DFT results

ScHoO3 in Pnma
functional: r2SCAN
remark: 4f moments left out
magnetization M: 0.00 μB/atom

monoclinic Bi2Pd
functional: r²SCAN+rVV10
ΔEf: -0.21 eV per atom

ordered Rb0.5Li0.5NdMo2O8 in C2/c
functional: r2SCAN
remark: 4f moments left out
magnetization M: 0.00 μB/atom

Ru3Cr (0001) in P63/mmc
functional: r2SCAN
work function Φ: 4.64 eV

AgZrSc2 (110) in P4/mmm
functional: r2SCAN
surface energy per unit area: 1.28 J/m^2

Tl3Ho2 in P4/m
functional: r2SCAN
ΔEf: -0.38 eV per atom

AlTa2C MAX phase in P63/mmc, neutral Al vacancy, Al-rich conditions
functional: r2SCAN
formation energy: 2.95 eV

LiSi (211) in I41/a
functional: r2SCAN
surface energy per unit area: 0.75 J/m^2

TiHf2O6 in P42/mnm
functional: HSE06
calculated Eg (direct): 4.36 eV

Zn6Gd2Ge3 (11-21) in P-62m
functional: r2SCAN
surface energy per unit area: 1.00 J/m^2

Tl3PbBi in C2/m, (101) surface
functional: r²SCAN+rVV10
surface energy per unit area: 0.46 J/m^2

Zr2O in P-31m
functional: r2SCAN
G-modulus: 94 GPa
elastic modulus (E): 239 GPa